DFT results

* Heusler LiNi2Ge (Fm-3m): r2SCAN meta-GGA imaginary part of the interband dielectric function at 0.5 eV 21, imaginary part of the interband dielectric function at 0.75 eV 9.1, imaginary part of the interband dielectric function at 1 eV 9.1, imaginary part of the interband dielectric function at 1.25 eV 9.9, imaginary part of the interband dielectric function at 1.5 eV 11, imaginary part of the interband dielectric function at 2 eV 11
* tetragonal Ag1 Mn2 Zr3 (P4/mmm): r2SCAN meta-GGA imaginary part of the interband dielectric function at 0.5 eV 48, imaginary part of the interband dielectric function at 0.75 eV 35, imaginary part of the interband dielectric function at 1 eV 30, imaginary part of the interband dielectric function at 1.25 eV 24, imaginary part of the interband dielectric function at 1.5 eV 24, imaginary part of the interband dielectric function at 2 eV 19
* tetragonal In1 O1 Ti1 Zr2 (P4/mmm): r2SCAN meta-GGA imaginary part of the interband dielectric function at 3 eV 13, imaginary part of the interband dielectric function at 5 eV 6.7
* tetragonal Pt9 Y1 Zr2 (P4/mmm): r2SCAN meta-GGA imaginary part of the interband dielectric function at 3 eV 29, imaginary part of the interband dielectric function at 5 eV 11
* rhombohedral Cu1 In1 Rh2 Sc4 (R3̄m): r2SCAN meta-GGA imaginary part of the interband dielectric function at 3 eV 11, imaginary part of the interband dielectric function at 5 eV 9.2
* tetragonal Cu1 In4 Zr5 (P4/mmm): r2SCAN meta-GGA imaginary part of the interband dielectric function at 3 eV 15, imaginary part of the interband dielectric function at 5 eV 12
* orthorhombic Al1 Au3 Cu4 (Immm): r2SCAN meta-GGA imaginary part of the interband dielectric function at 3 eV 9.4, imaginary part of the interband dielectric function at 5 eV 5.2
* hexagonal Ca2 Cu1 Ge3 (P6/mmm): r2SCAN meta-GGA imaginary part of the interband dielectric function at 0.5 eV 11, imaginary part of the interband dielectric function at 0.75 eV 17, imaginary part of the interband dielectric function at 1 eV 11, imaginary part of the interband dielectric function at 1.25 eV 7.4, imaginary part of the interband dielectric function at 1.5 eV 7.1, imaginary part of the interband dielectric function at 2 eV 15
* tetragonal As5 Hf1 Y4 (I4/m): r2SCAN meta-GGA imaginary part of the interband dielectric function at 0.5 eV 6.2, imaginary part of the interband dielectric function at 0.75 eV 2.3, imaginary part of the interband dielectric function at 1 eV 2.7, imaginary part of the interband dielectric function at 1.25 eV 4.7, imaginary part of the interband dielectric function at 1.5 eV 6.3, imaginary part of the interband dielectric function at 2 eV 9.2
* MgCrSe2 (P4/mmm): r2SCAN meta-GGA imaginary part of the interband dielectric function at 3 eV 1.4, imaginary part of the interband dielectric function at 5 eV 6.6
* HfTiMoAl (P4mm): r2SCAN meta-GGA imaginary part of the interband dielectric function at 0.5 eV 38, imaginary part of the interband dielectric function at 0.75 eV 31, imaginary part of the interband dielectric function at 1 eV 23, imaginary part of the interband dielectric function at 1.25 eV 24, imaginary part of the interband dielectric function at 1.5 eV 24, imaginary part of the interband dielectric function at 2 eV 25
* NbTe3 (Cmcm): r²SCAN+rVV10 imaginary part of the interband dielectric function at 3 eV 20, imaginary part of the interband dielectric function at 5 eV 8.4